Computed values

Task: estimate the transition-state theory on ωB97M-V//r2SCAN+rVV10 result for the reaction O-H* + Si2H6 → O-SiH3* + SiH4 on amorphous HfO2 with 6.7×10¹⁴ OH/cm² (1.19 nm² surface unit cell, gas-phase pressure of 10 Pa) (remark: r2SCAN+rVV10 missed its lab check on sticking probabilities; one patch of a glass that a learned potential made; with estimated vibrations).
Answer: log10 of net reaction events per site per second at 150 °C, disregarding competing reactions -5.4, log10 of net reaction events per site per second at 250 °C, disregarding competing reactions -4.5, log10 of net reaction events per site per second at 350 °C, disregarding competing reactions -3.8 and log10 of net reaction events per site per second at 450 °C, disregarding competing reactions -3.3

Q: What does transition-state theory on rev-vdW-DF2//r2SCAN+rVV10 give for the reaction Hf(NMe2)4 → Hf(NMe2)3* + NMe2* (Hf(NMe2)4 = tetrakis(dimethylamido)hafnium) at a full inhibitor layer of 1,3-diisopropylimidazol-2-ylidene (bound by IiPr → C9H15N2* + ½ H2; 1.9 per nm²) on clean Ru(0001) surface (1.57 nm² surface unit cell, gas-phase pressure of 10 Pa) (remark: not checked against measurements; from a constrained structure, not a true saddle; the final products' energy is unknown; with estimated vibrations)?
A: The log10 of net reaction events per site per second at 150 °C, disregarding competing reactions is -57.0, the log10 of net reaction events per site per second at 250 °C, disregarding competing reactions is -47.4 and the log10 of net reaction events per site per second at 350 °C, disregarding competing reactions is -40.8.

Q: What does transition-state theory on r2SCAN+rVV10 give for the reaction C2H3O2* + H2O → AcOH + OH* at a full inhibitor layer of acetic acid (bound by AcOH → C2H3O2* + ½ H2; 7.2 per nm²) on clean Pt(111) surface (1.67 nm² surface unit cell, gas-phase pressure of 10 Pa) (remark: this method missed its lab check on layers' densities and losses; a higher saddle may lie on the way; includes a rearrangement of the surface)?
A: The log10 of net reaction events per site per second at 150 °C, disregarding competing reactions is -4.4, the log10 of net reaction events per site per second at 250 °C, disregarding competing reactions is -2.3, the log10 of net reaction events per site per second at 350 °C, disregarding competing reactions is -1.1 and the log10 of net reaction events per site per second at 450 °C, disregarding competing reactions is -0.7.

Task: estimate the transition-state theory on r2SCAN+rVV10 result for the reaction O-[C5H10F3Si]* + MoCl5 → O-MoCl4* + [C5H10F3Si]Cl at a full inhibitor layer of (dimethylamino)dimethyl(3,3,3-trifluoropropyl)silane (bound by SiMe2(C2H4CF3)(NMe2) + H* → SiC5H10F3* + C2H7N; 2.1 per nm²), less one molecule per cell, on amorphous SiO2 with 4.1 OH per nm² (1.45 nm² cell, gas at 10 Pa) (remark: not checked against measurements; one patch of a glass that a learned potential made; the slab has a lower form; with estimated vibrations).
Answer: log10 of net reaction events per site per second at 250 °C, disregarding competing reactions -14.6, log10 of net reaction events per site per second at 400 °C, disregarding competing reactions -11.6 and log10 of net reaction events per site per second at 550 °C, disregarding competing reactions -9.6

Q: What does transition-state theory on rev-vdW-DF2//r2SCAN+rVV10 give for the reaction [C4H9S]* + MoF6 → F* + [C4H9S]MoF5* at a full inhibitor layer of butanethiol (bound by BuSH → C4H9S* + ½ H2; 5.9 per nm²) on clean Mo(110) surface (1.54 nm² surface unit cell, gas-phase pressure of 10 Pa) (remark: not checked against measurements; each molecule is taken to wait as the bound ion; from a constrained structure, not a true saddle; the adsorbed precursor is ionized, so this holds only at about one per cell; the product can fall back, so it assumes a further step that takes 1 s; the top may be a constrained point on the way into the layer; with estimated vibrations)?
A: The log10 of net reaction events per site per second at 250 °C, disregarding competing reactions is -7.8, the log10 of net reaction events per site per second at 400 °C, disregarding competing reactions is -7.3 and the log10 of net reaction events per site per second at 550 °C, disregarding competing reactions is -8.2.

Q: What does transition-state theory on r2SCAN+rVV10 give for the reaction MoCl5 → MoCl4* + Cl* at a full inhibitor layer of benzoic acid (bound by PhCOOH → C7H5O2* + ½ H2; 5.6 per nm²) on clean TiN(100) (1.78 nm² surface unit cell, gas-phase pressure of 10 Pa) (remark: not checked against measurements; a surface atom is drawn up, over an unknown barrier; each molecule is taken to wait as the bound ion; from a constrained structure, not a true saddle; the adsorbed precursor is ionized, so this holds only at about one per cell; the final products' energy is unknown; with estimated vibrations)?
A: The log10 of net reaction events per site per second at 250 °C, disregarding competing reactions is -45.4, the log10 of net reaction events per site per second at 400 °C, disregarding competing reactions is -32.9 and the log10 of net reaction events per site per second at 550 °C, disregarding competing reactions is -25.6.

Task: estimate the transition-state theory on r2SCAN+rVV10 result for the reaction MoO2(acac)* + H2 → MoHO2* + Hacac on amorphous TiO2 with 4.1 OH per nm², carrying the product of O-H* + MoO2(acac)2 → O-MoO2(acac)* + Hacac (1.46 nm² cell, gas at 10 Pa) (remark: not checked against measurements; a higher saddle may lie on the way; one patch of a glass that a learned potential made; the precursor's own reaction is doubtful).
Answer: log10 of net reaction events per site per second at 150 °C, disregarding competing reactions -17.2, log10 of net reaction events per site per second at 250 °C, disregarding competing reactions -12.5, log10 of net reaction events per site per second at 350 °C, disregarding competing reactions -9.6 and log10 of net reaction events per site per second at 450 °C, disregarding competing reactions -7.7

Task: estimate the transition-state theory on optB88-vdW//r2SCAN+rVV10 result for the reaction [C4H9S]* + Ru(EtCp)(dmpd) → dmpd* + [C4H9S]Ru(EtCp) (Ru(EtCp)(dmpd) = (2,4-dimethylpentadienyl)(ethylcyclopentadienyl)ruthenium) at a full inhibitor layer of butanethiol (bound by BuSH → C4H9S* + ½ H2; 6.1 per nm²), less one molecule per cell, on clean Cu(111) surface (1.48 nm² surface unit cell, gas-phase pressure of 10 Pa) (remark: not checked against measurements; an inhibitor lifts off the surface, over an unknown barrier; from a constrained structure, not a true saddle; its electronic state is in doubt; the final products' energy is unknown; with estimated vibrations).
Answer: log10 of net reaction events per site per second at 150 °C, disregarding competing reactions -47.9, log10 of net reaction events per site per second at 250 °C, disregarding competing reactions -38.9 and log10 of net reaction events per site per second at 350 °C, disregarding competing reactions -32.8

Q: What does transition-state theory on rev-vdW-DF2//r2SCAN+rVV10 give for the reaction Mo(cht)(CO)3 → Mo(cht)(CO)2* + CO* (Mo(cht)(CO)3 = tricarbonyl(cycloheptatriene)molybdenum) at a full inhibitor layer of butanal (bound by butanal → C4H7O* + ½ H2; 4.0 per nm²) on clean W(110) surface (1.48 nm² surface unit cell, gas-phase pressure of 10 Pa) (remark: not checked against measurements; from a constrained structure, not a true saddle; the inhibitors move aside, over an unknown barrier; the product can fall back, so it assumes a further step that takes 1 s; with estimated vibrations)?
A: The log10 of net reaction events per site per second at 150 °C, disregarding competing reactions is -21.0, the log10 of net reaction events per site per second at 250 °C, disregarding competing reactions is -17.9 and the log10 of net reaction events per site per second at 350 °C, disregarding competing reactions is -16.7.

Task: estimate the transition-state theory on optB88-vdW//r2SCAN+rVV10 result for the reaction MoO2Br* + H2 → MoHO2* + HBr on O-MoO2Br*-bearing amorphous Al2O3 surface with 7.2 OH per nm², made by O-H* + MoO2Br2 → O-MoO2Br* + HBr (1.11 nm² surface unit cell, gas-phase pressure of 10 Pa) (remark: not checked against measurements; one patch of a glass that a learned potential made; the slab has a lower form).
Answer: log10 of net reaction events per site per second at 150 °C, disregarding competing reactions -16.3, log10 of net reaction events per site per second at 250 °C, disregarding competing reactions -12.7, log10 of net reaction events per site per second at 350 °C, disregarding competing reactions -10.2 and log10 of net reaction events per site per second at 450 °C, disregarding competing reactions -8.5

Task: estimate the transition-state theory on optB88-vdW//r2SCAN+rVV10 result for the reaction Hf(OtBu)4 → Hf(OtBu)3* + OtBu* (Hf(OtBu)4 = tetrakis(tert-butoxo)hafnium) on clean NiAl(110) (0.92 nm² surface unit cell, gas-phase pressure of 10 Pa) (remark: r2SCAN+rVV10 missed its lab check on sticking probabilities; crowded by its periodic images; the product can fall back, so it assumes a further step that takes 1 s; the saddle may be that of another motion; with estimated vibrations).
Answer: log10 of net reaction events per site per second at 150 °C, disregarding competing reactions -13.9, log10 of net reaction events per site per second at 250 °C, disregarding competing reactions -12.4, log10 of net reaction events per site per second at 350 °C, disregarding competing reactions -13.7 and log10 of net reaction events per site per second at 450 °C, disregarding competing reactions -14.7

Task: estimate the transition-state theory on r2SCAN+rVV10 result for the reaction C5H13O3Si* + H2 → C5H14O3Si + H* at a full inhibitor layer of trimethoxy(propyl)silane (bound by Si(nPr)(OMe)3 + H* → SiC5H13O2* + CH4O; 2.0 per nm²) on amorphous WO3 with 4.1 × 10¹⁴ OH/cm² (model of W native oxide) (1.46 nm² surface unit cell, gas-phase pressure of 10 Pa) (remark: this method missed its lab check on layers' densities and losses; one patch of a glass that a learned potential made; the adsorbed and transition states count from slightly different forms of the surface; the reference surface relaxed to a lower form).
Answer: log10 of net reaction events per site per second at 150 °C, disregarding competing reactions -22.4, log10 of net reaction events per site per second at 250 °C, disregarding competing reactions -17.6, log10 of net reaction events per site per second at 350 °C, disregarding competing reactions -14.4 and log10 of net reaction events per site per second at 450 °C, disregarding competing reactions -12.1

Q: What does transition-state theory on rev-vdW-DF2//r2SCAN+rVV10 give for the reaction O-H* + Ru(PhEt)(Et-chd) → O-Ru(PhEt)(Et-chd·H)* (Ru(PhEt)(Et-chd) = (1-ethyl-1,4-cyclohexadiene)(ethylbenzene)ruthenium) on amorphous Ta2O5 with 4.7×10¹⁴ OH/cm² (1.27 nm² surface unit cell, gas-phase pressure of 10 Pa) (remark: this method missed its lab check on sticking probabilities; a lower path may exist; a structure isn't fully relaxed; one patch of a glass that a learned potential made; the path runs on past a lower product; the product can fall back, so it assumes a further step that takes 1 s; the slab has a lower form)?
A: The log10 of net reaction events per site per second at 150 °C, disregarding competing reactions is -10.0, the log10 of net reaction events per site per second at 250 °C, disregarding competing reactions is -11.2, the log10 of net reaction events per site per second at 350 °C, disregarding competing reactions is -12.0 and the log10 of net reaction events per site per second at 450 °C, disregarding competing reactions is -12.6.

Task: estimate the transition-state theory on r2SCAN+rVV10 result for the reaction N-H* + Ru(EtCp)2 → N-Ru(EtCp)* + EtCpH (Ru(EtCp)2 = bis(ethylcyclopentadienyl)ruthenium) at a full inhibitor layer of (3-aminopropyl)triethoxysilane (bound by APTES → SiC9H22NO3* + H*; 1.7 per nm²) on amorphous Si3N4 film surface with NH2 and NH site densities of 4.3 and 4.3 nm⁻², respectively (1.16 nm² surface unit cell, gas-phase pressure of 10 Pa) (remark: not checked against measurements; an unconfirmed saddle; its edge-sharing tetrahedra may be unusually reactive; one patch of a glass that a learned potential made; the reference layer relaxed to a lower form; the separated products may be too high; the slab has a lower form; with estimated vibrations).
Answer: log10 of net reaction events per site per second at 150 °C, disregarding competing reactions -24.1, log10 of net reaction events per site per second at 250 °C, disregarding competing reactions -19.7 and log10 of net reaction events per site per second at 350 °C, disregarding competing reactions -16.8

Task: estimate the transition-state theory on HSE06-D3(BJ)//r2SCAN+rVV10 result for the reaction Ru(PhEt)(Et-chd) → Ru(PhEt)* + Et-chd (Ru(PhEt)(Et-chd) = (1-ethyl-1,4-cyclohexadiene)(ethylbenzene)ruthenium) on amorphous Si2N2O surface model with NH2, OH and NH groups at respective areal densities of 1.7, 3.4 and 3.4 nm⁻² (1.18 nm² surface unit cell, gas-phase pressure of 10 Pa) (remark: r2SCAN+rVV10 missed its lab check on sticking probabilities; a lower path may exist; an upper limit; from a constrained structure, not a true saddle; its edge-sharing tetrahedra may be unusually reactive; one patch of a glass that a learned potential made; the slab has a lower form; with estimated vibrations).
Answer: log10 of net reaction events per site per second at 150 °C, disregarding competing reactions -20.1, log10 of net reaction events per site per second at 250 °C, disregarding competing reactions -16.6, log10 of net reaction events per site per second at 350 °C, disregarding competing reactions -14.3 and log10 of net reaction events per site per second at 450 °C, disregarding competing reactions -12.6

Q: What does transition-state theory on HSE06-D3(BJ)//r2SCAN+rVV10 give for the reaction O-[C3H9Si]* + HfCl4 → O-HfCl3* + [C3H9Si]Cl at a full inhibitor layer of (dimethylamino)trimethylsilane (bound by SiMe3(NMe2) + H* → SiC3H9* + C2H7N; 2.8 per nm²) on wurtzite CoO(0001) with 5.7 bridging OH per nm² (a model of cobalt's native oxide) (1.40 nm² cell, gas at 10 Pa) (remark: not checked against measurements; other bonds change too; with estimated vibrations)?
A: The log10 of net reaction events per site per second at 150 °C, disregarding competing reactions is -9.6, the log10 of net reaction events per site per second at 250 °C, disregarding competing reactions is -8.3 and the log10 of net reaction events per site per second at 350 °C, disregarding competing reactions is -7.3.